First-principles data

Formula & Symmetry & Case & Method & Remark & Work function [eV] & measured \\
\hline
Ta5Cu (110) & C2/m & 6.4 Å film & HSE & - & 4.1 & - \\
Ba4Zn2In (0001) & R-3m & 9.3 Å film & HSE & - & 2.2 & - \\
Zr4TiZn & Cmmm & (010) surface, 12.9 Å film & HISS & - & 3.7 & - \\
MgYAu4Zn2 & R-3m & (11-20) surface, 4.5 Å film & GGA-PBEsol & - & 4.1 & - \\
Cu4Zn3Al2 (10-10) & P-3m1 & 10.8 Å film & r²SCAN & - & 4.5 & - \\
HfZr5In6 (001) & Immm & 19.8 Å film & HSE & - & 3.9 & - \\
Ir2Pt & I4/mmm & (100) surface, 6.8 Å film & GGA-PBEsol & - & 5.1 & - \\
TiNiAl2 (11-20) & P3m1 & 9.8 Å film & BEEF-vdW & - & 3.8 & - \\
Pt5Pd3 (110) & P4/mmm & 3.9 Å film & HSE & - & 5.6 & - \\
RuO2 & P42/mnm & (100) surface, 11.2 Å film & GGA-PBEsol & - & 5.7 & RuO2 (P42/mnm): work function = 5.1 eV \\
MoVS3Se & - & I replacing S (site 2 of 3) in a sheet, 16.7% I & GGA-PBEsol & doubtful & 5.8 & - \\
CaPb (110) & P4/mmm & 12.6 Å film & HSE & - & 3.3 & - \\
USiS (100) & P4/nmm & 5.6 Å film & GGA-PBEsol & - & 3.7 & - \\
Ca3FeN3 & Cmcm & (001) surface, 9.9 Å film & GGA-PBEsol & - & 2.9 & - \\
Sc2IrAg (110) & Fm-3m & 4.6 Å film & HSE12s+SOC & - & 3.4 & - \\
Sc2Rh4Pt2B (101) & I4/mmm & 18.4 Å film & r2SCAN+SOC & - & 4.9 & - \\
Sn2Si3C4Ge & Imm2 & (010) surface, 5.1 Å film & HSE & - & 5.2 & - \\
LaPdSb2 & - & (100) film, about 9 Å thick, with As for the outermost Sb & rev-vdW-DF2 & - & 3.8 & - \\
PdIn2 & - & (111) film, about 7 Å thick, with Al for the outermost In & HSE & - & 4.1 & - \\
Zr3Se4 & - & thin (001)-oriented layer, about 12 Å thick & DFT-LDA & - & 4.9 & - \\
HfPd4Zn5 (110) & P4/mmm & 4.4 Å film & HISS & - & 4.4 & - \\
SrAu2AgAl2 (11-20) & P-3m1 & 8.8 Å film & GGA-PBEsol & - & 4.1 & - \\
scandium monogermanide (ScGe) & Pnma & (001) face, 5.4 Å film & r2SCAN+SOC & - & 3.6 & - \\
RhPt2Zn & - & thin (100)-oriented layer, about 8 Å thick ({110} on the underlying tetragonal axes), with Pd for the outermost Pt & r²SCAN & - & 4.7 & - \\
Mg2AuSn (110) & P4/mmm & 6.9 Å film & GGA-PBEsol & - & 4.1 & - \\
Nb2In5 & - & thin (100)-oriented layer, about 10 Å thick, with Zn for the outermost In & r²SCAN & - & 4.1 & - \\
BaNiGe (101) & P4/nmm & 11.3 Å film & DFT-LDA & - & 2.7 & - \\
TiPd & P4/mmm & (110) surface, 9.9 Å film & r2SCAN+rVV10 & - & 4.2 & - \\
Sr3Ca4Zn (110) & P4/mmm & 8.2 Å film & DFT-LDA & - & 1.5 & - \\
Ni7In3 (100) & C2/m & 13.0 Å film & OFR2 & - & 4.3 & - \\
V3Mo3Sb2 (10-10) & R32 & 6.1 Å film & r2SCAN+SOC & - & 4.1 & - \\
CaPtAuAl2 (100) & P4/nmm & 8.6 Å film & r2SCAN+SOC & - & 3.9 & - \\